Computed values

WC run on LaSn2Pb (space group P4/mmm, #123) finished: v_L (polycrystal) = 3.336 km s⁻¹, transverse wave speed c_T in a polycrystalline solid = 1.790 km s⁻¹, Debye temperature from elastic wave velocities = 196.3 K
PET-OMAD-S (machine-learned potential) run on YHg (space group Pm-3m, #221) finished: v_L (polycrystal) = 3.241 km s⁻¹, transverse wave speed c_T in a polycrystalline solid = 1.651 km s⁻¹, Debye temperature from elastic wave velocities = 189.5 K
GGA-PBEsol run on zinc-blende ZnS (space group F-43m, #216), uniaxial strain ∥ [110]: +1% finished: v_L (polycrystal) = 5.439 km s⁻¹, transverse wave speed c_T in a polycrystalline solid = 2.865 km s⁻¹, Debye temperature from elastic wave velocities = 356.0 K [experiment: unstrained ZnS (sphalerite, F-43m): longitudinal speed of sound = 5.31 km/s (mean value for mineral), transverse speed of sound = 2.56 km/s; unstrained ZnS (zincblende, F-43m): Debye temperature = 300 K (300 K)]
PET-OMAD-S (machine-learned potential) run on half-Heusler ScNiSb (space group F-43m) finished: v_L (polycrystal) = 5.310 km s⁻¹, transverse wave speed c_T in a polycrystalline solid = 3.039 km s⁻¹, Debye temperature from elastic wave velocities = 381.2 K
GGA-PBEsol run on rock-salt cadmium sulphide finished: v_L (polycrystal) = 4.713 km s⁻¹, transverse wave speed c_T in a polycrystalline solid = 2.502 km s⁻¹, Debye temperature from elastic wave velocities = 307.8 K [experiment: CdS (hexagonal, class 6mm, P63mc): transverse speed of sound = 1800 m/s, or 1.8 km/s (piezoelectrically stiffened shear mode v4D); CdS (hexagonal, point group 6mm, P63mc): longitudinal speed of sound = 4500 m/s (single crystal, extensional mode); CdS (wurtzite, P63mc): Debye temperature = 215 K (calorimetric, low-temperature limit)]
PET-OMAD-S (machine-learned potential) run on rock-salt zirconium monophosphide finished: v_L (polycrystal) = 6.197 km s⁻¹, transverse wave speed c_T in a polycrystalline solid = 3.234 km s⁻¹, Debye temperature from elastic wave velocities = 411.6 K
PET-OMAD-S (machine-learned potential) run on rhenium (space group Fm-3m, #225) finished: v_L (polycrystal) = 5.158 km s⁻¹, transverse wave speed c_T in a polycrystalline solid = 2.632 km s⁻¹, Debye temperature from elastic wave velocities = 359.2 K [experiment: Re (hcp, P63/mmc): longitudinal speed of sound = 5.36 km/s (293 K), transverse speed of sound = 2930 m/s; Re (phase not stated): Debye temperature = 415 K (calorimetric, low-temperature limit (0 K))]
CHGNet 0.3.0 (machine-learned potential) run on rock-salt ScN (space group Fm-3m) finished: v_L (polycrystal) = 7.845 km s⁻¹, transverse wave speed c_T in a polycrystalline solid = 3.974 km s⁻¹, Debye temperature from elastic wave velocities = 586.5 K [experiment: Debye temperature = 721 K]
PET-OMAD-S (machine-learned potential) run on rock-salt NbC (space group Fm-3m), at 5 GPa finished: v_L (polycrystal) = 7.731 km s⁻¹, transverse wave speed c_T in a polycrystalline solid = 4.216 km s⁻¹, Debye temperature from elastic wave velocities = 632.9 K [experiment: NbC (Fm-3m) at ambient pressure: Debye temperature = 761 K (calorimetric, per gram-atom of alloy, low-temperature heat capacity)]
PET-MAD-S 1.6 (machine-learned potential) run on CsCl-type CaCd finished: v_L (polycrystal) = 3.671 km s⁻¹, transverse wave speed c_T in a polycrystalline solid = 2.095 km s⁻¹, Debye temperature from elastic wave velocities = 229.2 K
GGA-PBEsol run on La6AlInN2 (space group Fm-3m, #225) finished: v_L (polycrystal) = 4.518 km s⁻¹, transverse wave speed c_T in a polycrystalline solid = 2.647 km s⁻¹, Debye temperature from elastic wave velocities = 296.1 K
GGA-PBEsol run on zinc telluride (space group P63/mmc, #194) finished: v_L (polycrystal) = 3.394 km s⁻¹, transverse wave speed c_T in a polycrystalline solid = 1.338 km s⁻¹, Debye temperature from elastic wave velocities = 159.1 K [experiment: ZnTe (F-43m): longitudinal speed of sound = 3.8 km/s (298 K); ZnTe (zincblende, F-43m): Debye temperature = 223 K (from elastic constants, low-temperature limit)]
PET-OMAD-S (machine-learned potential) run on B2 ScRh finished: v_L (polycrystal) = 5.207 km s⁻¹, transverse wave speed c_T in a polycrystalline solid = 2.571 km s⁻¹, Debye temperature from elastic wave velocities = 340.1 K [experiment: Debye temperature = 409 K (CsCl type, calorimetric, extrapolated to 0 K)]
PET-OMat-S+D3(BJ) (machine-learned potential) run on periclase (magnesia) finished: v_L (polycrystal) = 9.554 km s⁻¹, transverse wave speed c_T in a polycrystalline solid = 5.967 km s⁻¹, Debye temperature from elastic wave velocities = 929.5 K [experiment: longitudinal speed of sound = 9.699 km/s (rock salt, 298 K, Hill average from single-crystal constants, ultrasonic pulse), transverse speed of sound = 6.051 km/s (rock salt, 298 K, Hill average from single-crystal constants, ultrasonic pulse), Debye temperature = 946 K (calorimetric, low-temperature limit)]
PET-OMAD-S (machine-learned potential) run on bcc niobium metal, at 2 GPa finished: v_L (polycrystal) = 4.554 km s⁻¹, transverse wave speed c_T in a polycrystalline solid = 1.610 km s⁻¹, Debye temperature from elastic wave velocities = 210.6 K [experiment: Nb (Im-3m) at ambient pressure: longitudinal speed of sound = 5068 m/s (293 K), transverse speed of sound = 2.092 km/s (293 K); Nb (bcc, Im-3m) at ambient pressure: Debye temperature = 276 K]
PET-OMat-S (machine-learned potential) run on AgCuIn (space group F-43m, #216) finished: v_L (polycrystal) = 3.259 km s⁻¹, transverse wave speed c_T in a polycrystalline solid = 1.245 km s⁻¹, Debye temperature from elastic wave velocities = 155.2 K
PET-OMAD-S (machine-learned potential) run on half-Heusler YNiBi finished: v_L (polycrystal) = 4.179 km s⁻¹, transverse wave speed c_T in a polycrystalline solid = 2.424 km s⁻¹, Debye temperature from elastic wave velocities = 286.9 K
GGA-PBEsol run on MoW3 (space group Fm-3m) finished: v_L (polycrystal) = 5.476 km s⁻¹, transverse wave speed c_T in a polycrystalline solid = 2.955 km s⁻¹, Debye temperature from elastic wave velocities = 392.8 K
PET-OMAD-S (machine-learned potential) run on zinc-blende InP (space group F-43m), at 4 GPa finished: v_L (polycrystal) = 4.953 km s⁻¹, transverse wave speed c_T in a polycrystalline solid = 2.436 km s⁻¹, Debye temperature from elastic wave velocities = 282.1 K [experiment: InP (zincblende, F-43m) at ambient pressure: longitudinal speed of sound = 5.13 km/s (300 K), transverse speed of sound = 3.1 km/s (300 K), Debye temperature = 321 K (300 K)]
EAM (force field) run on NiMo (space group Pm-3m, #221) (remark: doubtful: the cell is unstable against strain in DFT) finished: v_L (polycrystal) = 5.645 km s⁻¹, transverse wave speed c_T in a polycrystalline solid = 2.999 km s⁻¹, Debye temperature from elastic wave velocities = 416.4 K
PET-OMAD-S (machine-learned potential) run on HfPdPb (space group F-43m, #216) finished: v_L (polycrystal) = 3.684 km s⁻¹, transverse wave speed c_T in a polycrystalline solid = 1.886 km s⁻¹, Debye temperature from elastic wave velocities = 226.2 K
PET-OMAD-S (machine-learned potential) run on rock-salt BaS (space group Fm-3m) finished: v_L (polycrystal) = 4.170 km s⁻¹, transverse wave speed c_T in a polycrystalline solid = 2.327 km s⁻¹, Debye temperature from elastic wave velocities = 243.1 K
GGA-PBEsol run on CuAu-ordered InGaP2 (space group P-4m2), -1% biaxial strain in the (001) plane finished: v_L (polycrystal) = 5.372 km s⁻¹, transverse wave speed c_T in a polycrystalline solid = 2.972 km s⁻¹, Debye temperature from elastic wave velocities = 349.5 K
GGA-PBEsol run on Sr4SeS3 (space group Pm-3m, #221) finished: v_L (polycrystal) = 4.896 km s⁻¹, transverse wave speed c_T in a polycrystalline solid = 2.888 km s⁻¹, Debye temperature from elastic wave velocities = 315.6 K